Calculated properties

RbCa2PuCl8 (P2/m)
functional: r2SCAN+rVV10
J$_{s}$: 0.16 T

NpCu$_{2}$O$_{4}$ (C2/m)
functional: r²SCAN
J$_{s}$: 0.13 T
spin polarization P at the Fermi energy: 100 %

Fe$_{2}$Rb$_{7}$O$_{8}$ (P2$_{1}$/c)
functional: r2SCAN+U
J$_{s}$: 0.24 T

UMgCsSe$_{3}$ (P2$_{1}$/m)
functional: r2SCAN+rVV10
J$_{s}$: 0.17 T

Ta4FeGe3 (I4/mcm)
functional: r²SCAN
J$_{s}$: 0.26 T
spin polarization P at the Fermi energy: -17 %

AlGa$_{2}$Fe$_{5}$ (I4/mmm)
functional: r²SCAN
J$_{s}$: 1.41 T
spin polarization P at the Fermi energy: -39 %

AlCeLi$_{2}$H$_{8}$ (P$\bar{1}$)
functional: r²SCAN
J$_{s}$: 0.10 T

Pt$_{3}$NiFe$_{2}$ (Cmmm)
functional: r²SCAN
J$_{s}$: 1.25 T
spin polarization P at the Fermi energy: -63 %